Formula, Case, Theory, Transition-state Bader charge of the reacting Zn atom [e], Transition-state Bader charge of the reacting H atom [e], Transition-state Bader charge of the reacting N atom [e]
bare wurtzite ZnO(10-10), "ligand transfer O* + Hacnac → O-H* + acnac* (acnac = 4-iminopent-2-en-2-olate), which hands acnac to a top Zn atom (originally bonded to 3 O), 1.34 nm² cell", r2SCAN+rVV10, 1.33, 0.59, -1.26